Calculated properties

platinum silicide (011) (Pnma) on top of silicon(111) (Fd-3m) by r2SCAN+rVV10 with HSE06 band edges (remark: this method failed a lab check: a barrier's change between two metals on one substrate) → electron barrier height 0.84 eV, hole barrier height 0.28 eV [observed: PtSi on Si: Schottky barrier for electrons = 0.85 eV (lightly doped n-type), Schottky barrier for holes = 0.22 eV]
silicon(100) contacted by Ru2Si, with interfacial Y by r2SCAN with HSE06 band edges (remark: this method failed its lab check) → electron barrier height 0.55 eV, hole barrier height 0.57 eV
InGaP2(110) contacted by vanadium by r2SCAN with HSE06 band edges (remark: this method failed a lab check: a barrier's change between two contacts on one III–V crystal; this method failed a lab check: a barrier's change between two nitrides or other such compounds on Si or Ge) → electron barrier height 0.89 eV, hole barrier height 0.84 eV
beryllium telluride (110) contacted by erbium arsenide by r2SCAN with HSE06 band edges (remark: this method failed a lab check: a barrier's change between two contacts on one III–V crystal; this method failed a lab check: a barrier's change between two nitrides or other such compounds on Si or Ge; 4f levels left out) → electron barrier height 0.73 eV, hole barrier height 1.68 eV
Hf impurity at the Ni site of the NiSi(100)/Si(111) heterointerface, sheet concentration of 1.3×10¹⁴ atoms/cm² by DFT-HSE06 (remark: another sort of site lies lower; an idealized interface; the same calculation in r2SCAN failed its lab check) → electron SBH 0.54 eV, ΦBp 0.61 eV
HoTl(100) (Pm-3m) on top of tristrontium silicate (101) (P4/ncc) by r2SCAN+rVV10 with HSE06 band edges (remark: this method failed a lab check: a barrier's change between two metals on one substrate; 4f levels left out) → electron barrier height 1.42 eV, hole barrier height 4.19 eV
gallium nitride (0001) contacted by Sc5Si3 by r2SCAN with HSE06 band edges (remark: this method failed its lab check) → electron barrier height 0.35 eV, hole barrier height 2.80 eV
gallium nitride (10-10) contacted by Sc3Si5 by r2SCAN with HSE06 band edges (remark: this method failed its lab check) → electron barrier height 0.85 eV, hole barrier height 2.30 eV
Pt2Si on Si(001), with segregated Hf by r2SCAN with HSE06 band edges (remark: this method failed its lab check) → electron barrier height 0.41 eV, hole barrier height 0.71 eV
zinc oxide (0001) contacted by erbium monosilicide by r2SCAN with HSE06 band edges (remark: this method failed its lab check; 4f levels left out) → electron barrier height -0.97 eV, hole barrier height 3.47 eV
LaPt2(110) (Fd-3m) on top of calcium monophosphide (10-10) (P-62m) by r2SCAN+rVV10 with HSE06 band edges (remark: this method failed a lab check: a barrier's change between two metals on one substrate) → electron barrier height 0.59 eV, hole barrier height 0.44 eV
YZn(110) (Pm-3m) on top of strontium nitride bromide (10-14) (R-3m) by r2SCAN+rVV10 with HSE06 band edges (remark: this method failed a lab check: a barrier's change between two metals on one substrate) → electron barrier height 0.96 eV, hole barrier height 1.92 eV
Y3Si5 on Si(110), with segregated Se by r2SCAN with HSE06 band edges (remark: this method failed its lab check) → electron barrier height 0.51 eV, hole barrier height 0.61 eV
germanium(111) contacted by La2Sn5 by r2SCAN with HSE06 band edges (remark: this method failed its lab check) → electron barrier height 0.54 eV, hole barrier height 0.11 eV
α-Ga2O3(0001) contacted by titanium carbide by r2SCAN with HSE06 band edges (remark: this method failed its lab check) → electron barrier height -0.12 eV, hole barrier height 4.75 eV
matlockite-structured lanthanum oxybromide (001) with an aluminum(001) overlayer by r2SCAN+rVV10 with HSE06 band edges → electron barrier height 1.65 eV
a-Si0.6Ca0.4O1.6/Si3Ge interface by r2SCAN with hybrid band edges (remark: a learned potential made the glass; this method failed its lab check) → conduction band offset (barrier for electrons) 2.541 eV, valence band offset (barrier for holes) 4.429 eV
4H-SiC(000-1) contacted by MgPd by r2SCAN with HSE06 band edges (remark: this method failed its lab check) → electron barrier height 1.80 eV, hole barrier height 1.34 eV
Imm2 Cu2SnTe3(010) on Pnma SrCaSi(100) by r2SCAN+rVV10 with HSE06 band edges (remark: this method failed a lab check: a barrier's change between two metals on one substrate) → electron barrier height 0.72 eV, hole barrier height 0.12 eV
tin(110) (I41/amd) on top of rubidium oxide (111) (Fm-3m) by r2SCAN+rVV10 with HSE06 band edges (remark: this method failed a lab check: a barrier's change between two metals on one substrate) → electron barrier height 2.02 eV, hole barrier height 0.72 eV
SiGe(100) contacted by MgIn by r2SCAN with HSE06 band edges (remark: this method failed its lab check) → electron barrier height 0.58 eV, hole barrier height 0.46 eV
Cmcm ZrGe2(001) on Pnnm FeP2(001) by r2SCAN+rVV10 with HSE06 band edges (remark: this method failed a lab check: a barrier's change between two metals on one substrate) → electron barrier height 0.81 eV, hole barrier height 0.81 eV
TiCu2Al on Si(111) by r2SCAN with HSE06 band edges (remark: this method failed its lab check) → electron barrier height 0.19 eV, hole barrier height 0.93 eV
indium phosphide (100) contacted by tantalum disulfide by r2SCAN with HSE06 band edges (remark: this method failed its lab check) → electron barrier height 0.34 eV, hole barrier height 0.99 eV
SiGe(100) contacted by Ti4P3 by r2SCAN with HSE06 band edges (remark: this method failed its lab check) → electron barrier height 0.61 eV, hole barrier height 0.43 eV
gallium nitride (000-1) contacted by MoRh3 by r2SCAN with HSE06 band edges (remark: this method failed its lab check) → electron barrier height 1.51 eV, hole barrier height 1.65 eV
Cd on SiGe(110) by r2SCAN with HSE06 band edges → electron barrier height 0.86 eV, hole barrier height 0.18 eV
a-Al0.7Sc0.3O1.5/molybdenum ditelluride monolayer interface by r2SCAN with hybrid band edges (remark: a learned potential made the glass; this method failed its lab check) → conduction band offset (barrier for electrons) 1.855 eV, valence band offset (barrier for holes) 3.55 eV
α-In2Se3 monolayer (tetrahedral indium down) supported on rhodium(100) by r2SCAN+rVV10 with HSE06 band edges (remark: the sheet didn't stay whole; this method failed a lab check: a barrier's change between two contacts, against spectra) → electron barrier height 0.074 eV, hole barrier height 1.464 eV
diiridium phosphide (110) (Fm-3m) on top of NaInSe2(10-14) (R-3m) by r2SCAN+rVV10 with HSE06 band edges (remark: this method failed a lab check: a barrier's change between two metals on one substrate) → electron barrier height 0.05 eV, hole barrier height 1.73 eV
zinc oxide (000-1) contacted by Pd5In3 by r2SCAN with HSE06 band edges (remark: this method failed its lab check) → electron barrier height 0.29 eV, hole barrier height 2.21 eV
cobalt(100) (Fm-3m) on top of aluminum nitride (10-10) (P63mc) by r2SCAN+rVV10 with HSE06 band edges (remark: this method failed a lab check: a barrier's change between two metals on one substrate) → electron barrier height 2.91 eV, hole barrier height 2.74 eV